According to DFT-r2SCAN, MgSn5 in P-62m (+1.5% uniaxial strain along [0001]) (remark: doubtful) has an energy relative to the unstrained cell of 1.268 meV/atom. At the SevenNet-l3i5 (machine-learned potential) level, CaLaPdZn2 in Imm2 (+2.4% biaxial strain in the (100) plane) shows an energy relative to the unstrained cell of 5.700 meV/atom and a mean in-plane stress, positive in tension of 1.578 GPa. At the AM05 level, CsMgAgS2 in Cmme (+1.5% biaxial strain in the (010) plane) shows an energy relative to the unstrained cell of 1.837 meV/atom and a mean in-plane stress, positive in tension of 0.692 GPa. At the AM05 level, BiTeF in P6_3mc (+2% biaxial strain in the (0001) plane, other dimensions held) shows an energy relative to the unstrained cell of 6.307 meV/atom and a mean in-plane stress, positive in tension of 1.755 GPa. According to optB88-vdW, tetragonal AGS (-4.5% biaxial strain in the (001) plane) has an energy relative to the unstrained cell of 16.76 meV/atom and a mean in-plane stress, positive in tension of -2.766 GPa. According to DFT (LDA), BN (boron nitride) in Fmm2 (+5.4% shear strain between [001] and [010]) has an energy relative to the unstrained cell of -0.296 meV/atom and a shear stress of -0.196 GPa. According to r²SCAN+D4, LiAgGa2Te4 in I-4 (+3.6% uniaxial strain along [110], other dimensions held) has an energy relative to the unstrained cell of 7.074 meV/atom and a uniaxial stress, positive in tension of 2.046 GPa. At the rev-vdW-DF2 level, MgLiCuSnS4 in I-4 (+3% biaxial strain in the (001) plane) shows an energy relative to the unstrained cell of 5.546 meV/atom and a mean in-plane stress, positive in tension of 1.480 GPa. At the r²SCAN+D3(BJ) level, Sn3S2Se4 in P3m1 (-0.5% uniaxial strain along [0001]) shows an energy relative to the unstrained cell of 0.055 meV/atom and a uniaxial stress, positive in tension of -0.134 GPa. At the PET-MAD-S 1.6 (machine-learned potential) level, chalcopyrite zinc tin arsenide (-1% biaxial strain in the (001) plane) shows an energy relative to the unstrained cell of 1.345 meV/atom and a mean in-plane stress, positive in tension of -0.863 GPa. According to PET-OMat-S (machine-learned potential), Ti3Ag in Pm-3n (-2% biaxial strain in the (001) plane) has an energy relative to the unstrained cell of 10.69 meV/atom and a mean in-plane stress, positive in tension of -5.133 GPa. According to r²SCAN-L, InGaN2 in P3m1 (-3% uniaxial strain along [0001]) has an energy relative to the unstrained cell of 9.209 meV/atom and a uniaxial stress, positive in tension of -7.336 GPa. At the PET-MAD-S 1.6 (machine-learned potential) level, Lu2CrO6 in I-42m (+4.5% shear strain between [110] and [001]) shows an energy relative to the unstrained cell of 1.139 meV/atom and a shear stress of 0.585 GPa. According to rVV10, GeAsSe in Pnna (+1.5% biaxial strain in the (001) plane) has an energy relative to the unstrained cell of 2.782 meV/atom and a mean in-plane stress, positive in tension of 1.088 GPa. At the PET-OMat-S (machine-learned potential) level, ZnO (zinc(II) oxide) (+6.75% shear strain between [0001] and [1-100]) shows an energy relative to the unstrained cell of 7.001 meV/atom and a shear stress of 2.574 GPa. At the MACE-MPA-0 (machine-learned potential) level, ScInAl2N4 in P2/m (+1% biaxial strain in the (001) plane) shows an energy relative to the unstrained cell of 3.150 meV/atom and a mean in-plane stress, positive in tension of 4.784 GPa. According to DFT-PBEsol, Zn4SSe3 in P3m1 (-1.5% biaxial strain in the (0001) plane, other dimensions held) has an energy relative to the unstrained cell of 5.023 meV/atom and a mean in-plane stress, positive in tension of -2.568 GPa. According to DFT-r2SCAN, Ta2O5 (tantalum(V) oxide) in Pmmn (-1.6% biaxial strain in the (100) plane) has an energy relative to the unstrained cell of 9.102 meV/atom and a mean in-plane stress, positive in tension of -7.134 GPa. According to DFT-r2SCAN, MgGa2HfO6 in R3 (+1.2% uniaxial strain along [11-20]) has an energy relative to the unstrained cell of 1.106 meV/atom and a uniaxial stress, positive in tension of 2.837 GPa. At the DFT-PBEsol level, MgAl2Se4 in I-42m (-1.5% biaxial strain in the (001) plane) shows an energy relative to the unstrained cell of 2.902 meV/atom and a mean in-plane stress, positive in tension of -1.280 GPa. At the r²SCAN+D3(BJ) level, AsOF in Pna2_1 (+1% uniaxial strain along [001]) shows an energy relative to the unstrained cell of 0.116 meV/atom and a uniaxial stress, positive in tension of 0.225 GPa. According to r²SCAN+D3(BJ), alpha-vanadia (+3% biaxial strain in the (100) plane) has an energy relative to the unstrained cell of 7.939 meV/atom and a mean in-plane stress, positive in tension of 3.077 GPa. According to r²SCAN+D3(BJ)-ATM, In3GaAl2N6 in P3m1 (-2.4% biaxial strain in the (0001) plane) has an energy relative to the unstrained cell of 16.08 meV/atom and a mean in-plane stress, positive in tension of -8.547 GPa. According to DFT-r2SCAN, Y2Sc3In2N7 in R3m (-4.5% biaxial strain in the (0001) plane, other dimensions held) has an energy relative to the unstrained cell of 85.48 meV/atom and a mean in-plane stress, positive in tension of -26.54 GPa. According to DFT-PBEsol, Ba2In2O5 (barium indate) in Ima2 (+2.4% uniaxial strain along [100], other dimensions held) has an energy relative to the unstrained cell of 4.398 meV/atom and a uniaxial stress, positive in tension of 3.418 GPa. According to DFT-HSE06, 4H-elemental silver in P6_3/mmc (-2% biaxial strain in the (0001) plane) (remark: doubtful) has an energy relative to the unstrained cell of 8.130 meV/atom. According to PET-OMAD-S (machine-learned potential), cristobalite-type germanium oxide in P4_12_12 (+1.5% uniaxial strain along [100]) has an energy relative to the unstrained cell of 0.390 meV/atom and a uniaxial stress, positive in tension of 0.585 GPa. At the DFT-r2SCAN level, Cd3Zn2Se2Te3 in R3m (+0.75% biaxial strain in the (0001) plane) shows an energy relative to the unstrained cell of 0.927 meV/atom and a mean in-plane stress, positive in tension of 0.652 GPa. At the DFT-r2SCAN level, Mg2Pd3Sb in P-3m1 (+2.4% biaxial strain in the (0001) plane) (remark: doubtful) shows an energy relative to the unstrained cell of 12.25 meV/atom. At the BEEF-vdW level, Ta3Nb3As3Sb2P in C2 (-1.5% biaxial strain in the (001) plane) shows an energy relative to the unstrained cell of 9.959 meV/atom and a mean in-plane stress, positive in tension of -5.713 GPa. According to rSCAN, lonsdaleite germanium (+1% uniaxial strain along [1-100]) has an energy relative to the unstrained cell of 0.825 meV/atom and a uniaxial stress, positive in tension of 1.121 GPa. At the DFT-r2SCAN level, MgTlBiCl6 in P312 (+2.4% biaxial strain in the (11-20) plane, other dimensions held) shows an energy relative to the unstrained cell of 4.197 meV/atom and a mean in-plane stress, positive in tension of 0.848 GPa.